First-principles data

With rev-vdW-DF2, we obtain for a single Ta adatom on monolayer h-BN under 1.5% of biaxial tension (remark: the same calculation in r2SCAN+rVV10 missed its lab check on metal adatoms; functionals disagree on its spin) an energy of adsorption from the free atom (negative for stable adsorption) of -0.793 eV.

Calculations on a single Ni adatom on Cu(110) under 1.5% of biaxial tension with DFT (PBEsol) (remark: the same calculation in r2SCAN+rVV10 missed its lab check on metal adatoms; the adatom is metastable, as it's lower once it enters or rearranges the surface) yield an energy of adsorption from the free atom (negative for stable adsorption) of -4.462 eV.

With DFT (PBEsol), we obtain for one adsorbed Ni atom on an Rh(110) substrate (remark: the same calculation in r2SCAN+rVV10 missed its lab check on metal adatoms) an energy of adsorption from the free atom (negative for stable adsorption) of -5.135 eV.

With RPBE, we obtain for one adsorbed Ga atom on an Ru(0001) substrate (remark: the same calculation in r2SCAN+rVV10 missed its lab check on metal adatoms) an energy of adsorption from the free atom (negative for stable adsorption) of -3.100 eV.

With HSE06+D3(BJ)//r²SCAN+rVV10, we obtain for a single Zn adatom on bare β-Si3N4(0001) (remark: the same calculation in r2SCAN+rVV10 missed its lab check on metal adatoms; the adatom is metastable, as it's lower once it enters or rearranges the surface; it lies within the top layers, so is no ordinary adatom; the surface is metastable, as it has a lower form) an energy of adsorption from the free atom (negative for stable adsorption) of -1.744 eV.

Calculations on a single Nb adatom on bare CoSi2(111), ending in a Si-Co-Si trilayer with r²SCAN+rVV10 (remark: this method missed its lab check on metal adatoms) yield an energy of adsorption from the free atom (negative for stable adsorption) of -7.540 eV.